First-principles data

Calculations on the reaction Ga* + Hhfac(g) → Ga(hfac)* + H* (on O) at a top Ga atom (originally bonded to 3 O) on bare β-Ga2O3(010) (1.37 nm² cell) with rev-vdW-DF2//r2SCAN+rVV10 (remark: not checked against measurements; a state may be metastable; the surface is metastable, as it has a lower form) yield a reaction energy ΔE for taking up the ligand of -2.89 eV.
Calculations on N on O's site near the interface of amorphous HfO2 on amorphous InGa3Zn2O8 (0.1 Å into the amorphous InGa3Zn2O8 from interface 1, at a site bonded to 2 Hf + 1 In) with DFT-HSE06 (remark: one site in one model; one charge is only metastable; the glass itself may hold the carrier; includes a wider rearrangement of the stack; not converged with the cell's size; this method missed its lab check; includes rebonding) yield a ΔQ = (Σ m$_i$ ΔR_i²)^½ between charge states +2 and -1 of 48.6 amu^½ Å.
With r2SCAN with half a core hole, we obtain for an O atom (neighbours Zn at 1.85 Å (which has 3 O), Zn at 2.01 Å (4 O), Zn at 2.07 Å (4 O), In at 2.09 Å (5 O); 3.67 Å from the defect) at an O vacancy (charge +2; the missing O was bonded to 1 In and 2 Zn; nearest metals Zn at 2.0 Å, In at 2.1 Å, Zn at 2.4 Å, Zn at 3.4 Å and Zn at 3.4 Å) in a-In-Zn-O (cation ratio In:Zn = 1:1) (remark: such values missed their lab check; a learned potential made the glass; includes a lasting rearrangement of the glass) an O K-edge NEXAFS onset shift referenced to the same atom without the defect of -0.27 eV and a change in oxygen K-edge X-ray absorption centroid energy from that of the same atom without the defect of 0.02 eV.
Calculations on the aqueous cleavage of the Ge-Si bond of Ge(OH)-Si at a corner of a ten-atom cage cut from silicon and capped with H, as on a (111) face, with Si elsewhere (a cluster model of SiGe) by HF2⁻ (3 further explicit waters, etchant at 1 mol/L, direct path with no adduct) with LC-ωPBE-D3(BJ)/SMD//B3LYP-D4 (remark: this method missed its lab check; the change with temperature is unreliable; a lower path may exist; ωB97M-V's barriers for Ge and SiGe are far above those from measured etch rates) yield a lg(k/s⁻¹) per bond from Eyring theory at 80 °C and c(etchant) = 1 mol/L of -13.4.
Calculations on the O atom (of those within 4 Å) whose 1s level changes most at an O vacancy (charge +2) in amorphous In-Ga-Zn-O (In:Ga:Zn = 2:1:1) with LAK with a full core hole on r2SCAN geometries (remark: such values missed their lab check; a learned potential made the glass; some sites aren't minima in HSE06; some sites include a lasting rearrangement of the glass) yield a mean change in the oxygen K-edge X-ray absorption onset energy of the same atom on introducing the defect (34 sites) of -0.11 eV, a change in onset energy of an atom's O K-edge absorption on introducing the defect, lowest of 34 sites of -1.23 eV, a defect-induced shift of the O K-edge XAS onset for the same atom (highest of 34 sites) of 0.62 eV, a 1σ(ΔE$_{onset}$) for O K-edge absorption over 34 sites of 0.40 eV, an O K-edge XANES onset energy shift with respect to the same atom in the defect-free host, averaged over the 4 sites where the absorber is bonded to 2 In and 1 Ga of -0.23 eV and an average defect-induced shift in the absorption onset of the O K edge, same atom with and without the defect, for the 4 absorbing sites bonded to 2 In, 1 Ga and 1 Zn of 0.02 eV.
Calculations on the first TS of the aqueous Zr(OH)$_3$-OZr(OH)$_3$ + H$_2$SO$_4$ reaction (Zr-O bond breaking, cluster model of ZrO$_2$) (3 further explicit waters, etchant at 1 mol/L, its parts already together, a path on which the metal first binds the new group; at this point: Zr-O forms) with B3LYP-D4/C-PCM yield a Zr-O bond distance (bond to the leaving group) of 1.933 angstrom and a bond angle between the attacking and departing groups of 81 deg.
With DFT-HSE06, we obtain for H at an interstitial site in amorphous In-Ge oxide (In:Ge = 5:1 at. ratio) (155-atom sample no. 4, Fermi level at the conduction band minimum, against ½H2) (remark: a learned potential made the glass; the activation energy is too high, to judge by measurements on In-Ga-Zn oxides) a formation energy of the most stable site plus percolation barrier for migration, charge +1 of -0.21 eV.
Calculations on one impact of a neutral 25 eV H atom on Si(100)-(2×1), with one H on each dimer atom (incident along the normal, on a line that passes 1.92 Å from Si 1.2 Å below the top and 0.14 Å from Si 2.5 Å below the top, slab at 0 K) with r2SCAN molecular dynamics (remark: not checked against measurements; the pseudopotentials make the closest collision's repulsion too low; one trajectory, not a mean) yield a final count N$_{broken}$ of broken slab bonds of 0.00.